Computed values

formula, symmetry, case, functional, remark, result
CsCl-type ReTi, -, r2SCAN structure, PBEsol, -, Sharvin conductance per unit area through the (001) plane 1.22 ×10¹⁵ S/m²; Sharvin conductance per unit area through the (110) plane 1.18 ×10¹⁵ S/m²; Sharvin conductance per unit area through the (111) plane 1.19 ×10¹⁵ S/m²
β-Si3N4(0001) surface with 6.0 NH2 and 6.0 NH groups per nm², -, "surface N atom (bonded to H and Si, and to Hf of the adsorbate; accepting an H bond from N, donating an H bond to N; 0.1 Å above the adsorbate-free surface's top heavy atom) beside the adsorbed product of the step N-H* + Hf(MeCp)2Me(OMe) → N-Hf(MeCp)2(OMe)* + CH4, coverage 0.67 per nm²", PBEsol ΔSCF on r²SCAN+rVV10 geometries, "its lab check passed, but had no case like this; the product may have lower forms", "N 1s core ionization energy (relative to the vacuum level of the surface with no adsorbate, calibrated using one experimental peak) 400.50 eV; ΔEB(N 1s) relative to the substrate line -0.05 eV"
AlN2Ti, "I41/amd, #141", "Ni_N, an ordered alloy", RPBE on r²SCAN geometries, not checked against measurements, solution energy of Ni relative to bulk Ni and N2 6.11 eV
Al(CH3)2Cl adsorbate on the Al/Rh-terminated RhAl(110) facet, -, -, r²SCAN+rVV10//rev-vdW-DF2, the same calculation in rev-vdW-DF2 missed its lab check on binding energies, harmonic Gibbs free energy of adsorption at 10 Pa and 200 °C -0.45 eV; harmonic Gibbs free energy of adsorption at 10 Pa and 300 °C -0.17 eV; harmonic Gibbs free energy of adsorption at 10 Pa and 400 °C 0.11 eV
"wurtzite AlN alloyed with Ca and Ta at 16.7% and 8.33% of the cation sites, respectively", -, "stress-free, one quasi-random Al36Ca8Ta4N48 cell", r²SCAN+rVV10, -, ε⊥(0) relative to c at fixed strain 9.42; static dielectric tensor component ε33 at fixed strain 11.10
"hydroxylated monoclinic HfO2(-111), with 2.3 terminal OH and 2.3 bridging OH per nm²", -, "band of the Mo-C stretch of C bonded to Mo and O (one mode per cell) at the reacting site after the step Mo(CO)6 → Mo(CO)5* + CO, 1.3 nm² cell", r²SCAN+rVV10, the product may have lower forms, "average length of the bonds undergoing the stretching vibration 1.973 Å; interatomic force constant along the bond axis, from the Cartesian Hessian 12.9 eV/Å²; share of the assigned vibration in the band 50 %"
Rh + Xe system (two neutral atoms in free space), -, "lowest electronic state found, relative to the separate atoms", scalar-relativistic r²SCAN, not checked against measurements, interatomic potential at 2.4 Å -0.010 eV; interatomic potential at 2.6 Å -0.076 eV
GaP, -, "F_i, charge -1", PBEsol (partly with r²SCAN force constants) + T-matrix, not checked against measurements; the defect's scattering is probably a little low; a weak resonance can come from the cell's size, resonant frequency of phonon–defect scattering 2.2 THz
the gas-phase dissociative ionization e⁻ + ZrH3Cl → ZrH2Cl + H⁺ + 2 e⁻, -, -, ωB97M-V//ωB97X-D3(BJ), not checked against measurements; a structure keeps a stray imaginary mode, thermodynamic threshold (T = 0 K) 16.49 eV
"amorphous Si2N2O with 1.7 NH2, 3.4 OH and 3.4 NH per nm²", -, "reaction N-H* + Ge2H6 → N-GeH2(GeH3)* + H2, 1.18 nm² cell, gas at 10 Pa", transition-state theory on r²SCAN+rVV10, this method missed its lab check on sticking probabilities; its edge-sharing tetrahedra may be unusually reactive; one patch of a glass that a learned potential made; the slab has a lower form; with estimated vibrations, "log10 of the pre-exponential factor for the reaction from the adsorbed state in s⁻¹ at 250 °C 11.1; log10 k_fwd (k_fwd in s⁻¹, adsorbed reactant) at 250 °C -5.9"
a free-standing (111) film of 5 cation layers cut from polar orthorhombic (Pca21) Hf0.5Zr0.5O2, -, "polar axis c, Hf and Zr in alternate planes, with 2 H2O taken up on each face and 1 × (H⁺ taken off on the positive face and H⁺ added on the negative face) per 45 Å² cell", one-shot HSE06 on r²SCAN+rVV10 orbitals and geometries, not checked against measurements; sensitive to the arrangement of H, "ionization energy shift with respect to the bare film (referenced to the bulk band edge, average of both faces) -1.08 eV"
lanthanum- and cerium-doped Pca2_1 ZrO2 with the two dopants on 12.5% and 6.25% of the cation sites respectively and 3.12% of the O sites vacant for charge compensation, -, "stress-free, one quasi-random Zr26La4Ce2O62 cell", HSE06, not checked against measurements; the polar phase is strongly distorted, unit-cell dimension a 5.296 Å; cell length b 5.179 Å; cell parameter c 5.184 Å